DFT results

## dicobalt hexacarbonyl tert-butylacetylene adsorbed on amorphous SiO2 with 4.1 OH per nm², intact molecule, surface coverage 0.69 nm^-2
r2SCAN+rVV10 results
remark: this method missed its lab check; one small patch, and a learned potential made the glass; the surface is metastable, as it has a lower form
adsorption energy (negative if bound): -1.04 eV

## MoO₂Cl₂ adsorbed on H-terminated Si(100)-(2×1) with one H per dimer atom, intact molecule, surface coverage 0.85 nm^-2
RPBE-D3//r2SCAN+rVV10 results
remark: not checked against measurements; at best metastable, as a reacted form is lower in r2SCAN+rVV10
adsorption energy (negative if bound): -0.44 eV